Q: What does r2SCAN meta-GGA give for the (100) surface of CsGaBr4 (Pnma) (18.2 Å film)?
A: The VBM depth below vacuum is 6.73 eV.

Task: estimate the PET-OMAD-S (machine-learned potential) result for ordered Sn0.6Si0.1Ge0.3 (Imm2, no. 44).
Answer: bulk elastic modulus 48 GPa

Q: What does r2SCAN meta-GGA give for the (101) surface of scheelite VScO4 (8.8 Å slab)?
A: The VBM depth below vacuum is 6.75 eV.

Q: What does r2SCAN meta-GGA give for Mn substituting for Ni (6-fold site) in Ti4Ni7Ge6 (Im-3m) (1 in 14)?
A: The lattice parameter along the a axis is 7.657 Å, the avg. dopant–NN distance (6 neighbors) is 2.387 Å and the volume change per atom is -0.263 %.

Q: What does DFT (PBEsol) give for the (110) surface of Rb-Na-Bi compound RbNa2Bi (Fm-3m, no. 225) (8.5 Å slab)?
A: The workfunction is 3.15 eV.

Q: What does SevenNet-0 (machine-learned potential) give for the Y-Ni-Pt-Ag compound Y6NiPt3Ag6 (P-6, no. 174)?
A: The cell volume per atom is 22.0 Å3/atom.

When undoped In2S3 (I41/amd) is measured, the band gap is 2.1 eV.
Task: estimate the HSEsol result for P substituting for S (site 2 of 3) in In2S3 (Pbam) (1 in 24).
Answer: computed widest band gap in the vicinity of the Fermi level 1.093 eV, computed HOMO-LUMO gap 1.093 eV, net spin magnetisation per cell 1 μB and maximum local spin moment 0.453 μB

Task: estimate the DFT (PBEsol) result for the (100) surface of SrMg4 (I4/m) (10.8 Å film).
Answer: computed band-gap energy 0.00 eV